Task: estimate the transition-state theory on rev-vdW-DF2//r²SCAN+rVV10 result for the reaction MoO2Cl2 → MoO2Cl* + Cl* at a full inhibitor layer of pivalic acid (bound by tBuCOOH → C5H9O* + O* + ½ H2; 2.6 per nm²), less one molecule per cell, on bare Mo(110) (1.54 nm² cell, gas at 10 Pa) (remark: not checked against measurements; an upper limit; with estimated vibrations).
Answer: base-10 logarithm of the reactive sticking coefficient, 400 °C 0.0

Q: What does r²SCAN with spin–orbit coupling + Boltzmann transport with a constant mean free path give for tetragonal Zr3Te (No. 82) (relaxed using the r2SCAN functional) (remark: the same calculation in r2SCAN missed its lab check)?
A: The ordinary Hall coefficient for B ∥ a and ωcτ ≪ 1 at 295 K (RH < 0 for electrons) is -1.95 ×10⁻¹⁰ m³/C, the ordinary weak-field Hall coefficient at 295 K with the field along the c axis (negative for electron-like carriers) is 6.68 ×10⁻¹⁰ m³/C and the directional mean of the ordinary Hall coefficient for ωcτ ≪ 1 at 295 K (RH < 0 for electrons) is 0.928 ×10⁻¹⁰ m³/C.

Task: estimate the ωB97M-V//ωB97X-D3(BJ) result for the gas-phase dissociative ionization e⁻ + In(EtCp)Me2 → InMe2 + EtCp⁺ + 2 e⁻ (remark: not checked against measurements; a ground state's spin is unsure).
Answer: thermodynamic energy threshold E_thr at 0 K 10.47 eV

Task: estimate the DFT-LDA result for a parallel MoSe2 bilayer whose stacking order changes from AbA BcB to AbA CaC as one layer slides over the other (biaxially strained by -1%, stacking written from the bottom layer up, anion sites capitalized) (remark: not checked against measurements).
Answer: monolayer 2D elastic constant C11 134.4 N/m and monolayer 2D elastic constant C12 27.4 N/m

Task: estimate the rev-vdW-DF2 result for the band of the antisymmetric N-H stretch of NH2 bonded to Si (one mode per cell) at the reacting site before the step N-HfCl3* + NH3 → N-HfCl2(NH2)* + HCl (earlier: HfCl4 binds at N-H and loses Cl as HCl) on β-Si3N4(0001) with 6.0 NH2/nm² and 6.0 NH/nm² (1.5 nm² supercell).
Answer: d_avg of the bonds involved in the stretching mode 1.018 angstrom

Q: What does r²SCAN on r²SCAN+rVV10 geometries give for a C atom (in C14H17Ru; bonded to H, 2 C and Ru; one of 8 alike) of the adsorbed product of the step Ru(EtCp)2 → C14H17Ru* + H* (Ru(EtCp)2 dissociates at a C-H bond of an ethyl's CH3) on Ir(111) with one fcc-bound O atom per four top-layer Ir atoms (2×2 periodicity) (surface coverage 0.98 nm⁻²) (remark: the product may have lower forms; the hole is probably overscreened in this small cell; a charge-transfer final state, so the main line may lie higher)?
A: The q_Bader(C) with the core hole (hole charge included) is -1.25 e and the extra electrons in the adsorbate's Bader volumes with the core hole relative to the ground state (overestimate of charge transfer) is 0.45.

Q: What does rev-vdW-DF2//r²SCAN+rVV10 give for the reaction O-Zr(NMe2)3* + NH3 → O-Zr(NH2)(NMe2)2* + HNMe2 (co-reactant's ligand exchange; following O-H* + Zr(NMe2)4 → O-Zr(NMe2)3* + HNMe2; the grafted Zr is bonded to one O and one OH of the surface) on silanol-terminated SiO2(101) in the α-cristobalite structure, αOH = 4.9 OH/nm² (single silanols only) (surface cell area 1.63 nm²) (remark: r2SCAN+rVV10 missed its lab check on barriers; a barrierless path may exist; a lower path may exist; other bonds change too)?
A: The Ea,rev (from adsorbed products) is 2.17 eV.

Task: estimate the ωB97M-V//ωB97X-D3(BJ) result for gaseous Mg(iPr-amd)⁻ (anion of: (N,N'-diisopropylacetamidinato)magnesium).
Answer: ground state multiplicity M 1